Computed values

* MgYAgAu [I4/mmm]: PBEsol incompressibility 80 GPa
* Ag2BiGaSe4 [I-4]: r2SCAN directional harmonic mean hole mass ⟨1/mh*⟩⁻¹ 0.614 m_e
* Au4CaSb2 [R-3m]: r2SCAN+rVV10 heat of formation -0.30 eV per atom
* Ti4NbCo5 [P4/mmm], at 3 GPa: PBEsol DOS within ~0.2 eV of EF 0.988 states/eV per atom, spin polarisation in the vicinity of the Fermi level 11.41 %, largest on-site spin moment 0.754 μB
* SrPbSSe [P4/mmm]: r2SCAN computed minimum direct band gap 1.230 eV
* TiVTa2O8 [Imm2]: r2SCAN+rVV10 heat of formation -3.10 eV per atom
* InB2P2Sb [P3m1]: PBEsol lowest zone-center optical phonon frequency (negative if imaginary) 58.86 1/cm
* Ag5SnSb [P4/mmm]: LDA DOS within ~0.2 eV of EF 0.282 states/eV per atom
* Cu2ZnPbSe4 [I-4]: PET-OMat-S (machine-learned potential) average κL at 300 K 3.556 W/m-K, κL (⊥ c, 300 K) 3.664 W/m-K, c-axis lattice thermal conductivity at 300 K 3.341 W/m-K, average lattice thermal conductivity of the isotopically pure crystal at 300 K 3.581 W/m-K
* InGa5P6 [P31m]: PBEsol heat of formation -0.36 eV per atom
* Ca2Ti2SnO8 [C2/m]: PBEsol Debye temperature ΘD from the average sound velocity 458.4 K
* In2GaN3 [Cmc21]: HSE06 computed energy band gap 1.24 eV
* CsCl2 [C2/m], on the lattice of CsBr2: r2SCAN average nearest-neighbor distance 2.847 Å, d_avg (Cl site to first-shell neighbours) 2.509 Å
* Nb2RuAg [P4/mmm]: PBEsol V/N 15.9 Å3/atom
* InGaY4N6 [Cm]: r2SCAN directional harmonic mean hole mass ⟨1/mh*⟩⁻¹ 0.562 m_e
* CrC2 [P6/mmm], on the lattice of CrB2: r2SCAN lowest zone-center optical phonon frequency (negative if imaginary) -592.9 1/cm
* TaW3Mo2 [Cmm2]: PBEsol DOS within ~0.2 eV of EF 0.440 states/eV per atom, shear modulus (VRH average) 129.8 GPa, Hill-averaged Young's modulus 338.9 GPa, directionally averaged bare plasma frequency 6.926 eV, direction-averaged ρλ 8.698 10⁻¹⁶ Ω m², Poisson's ratio (Voigt–Reuss–Hill average) 0.305
* NaAg2InCl6 [R3], -1.5% biaxial strain in the (0001) plane: r2SCAN energy difference ΔE with respect to the unstrained lattice 1.657 meV atom⁻¹, mean in-plane normal stress in the tension-positive convention -0.720 GPa
* Nb2AlMo [P4/mmm]: PBEsol (remark: without LO-TO splitting) ω_max(Γ) 302 1/cm
* BiSbIn2O6 [Pmn21], +1% uniaxial strain along [001]: PET-OMat-S (machine-learned potential) V/N 14.1 Å3/atom
* ZrTaSi [P4/nmm]: PBEsol DOS within ~0.4 eV of EF 0.418 states/eV per atom
* SrIr2Ge2 [I4/mmm]: LAK DOS within ~0.2 eV of EF 0.237 states/eV per atom
* Zn4SSe3 [P3m1], at 1.5 GPa: PET-OMat-S (machine-learned potential) V/N 22.2 Å3/atom
* TaNi6Cd [P4/mmm]: r2SCAN lowest zone-center optical phonon frequency (negative if imaginary) 111.3 1/cm
* WVSiN [Pmm2]: PBEsol V/N 12.0 Å3/atom
* CdHgZn3Se5 [R3m]: PBEsol computed minimum direct band gap 0.190 eV
* Ti6Mn4CoPd [I4/mmm]: PET-OMat-S (machine-learned potential) (remark: without LO-TO splitting) ω_max(Γ) 318 1/cm
* As2O2Se [I4/mmm]: SCAN DOS within ~0.2 eV of EF 0.037 states/eV per atom
* Ag2AlAsS4 [P1]: LDA (remark: doubtful: it includes the strain energy of another functional's geometry) heat of formation -0.42 eV per atom
* LaPtIn3 [I4mm]: PET-OMAD-S (machine-learned potential) (remark: doubtful: it relaxed to a cell whose proportions differ from the given one's by over 8%) heat of formation -0.63 eV per atom
* Cs2Rb2OAt2 [I4/mmm]: PBEsol C33 19.75 GPa, C44 1.13 GPa, Poisson's ratio (Voigt–Reuss–Hill average) 0.335
* zinc-blende CdS [F-43m]: GW (G0W0@r2SCAN) computed minimum direct band gap 2.233 eV [experiment: band gap = 2.4 eV (zincblende, 300 K, direct)]